[B1WC] monoclinic ordered Cd0.5Zn0.5S0.8Se0.2 [Cm]: calculated widest gap near the Fermi level = 2.088 eV, calculated gap between filled and empty levels = 2.088 eV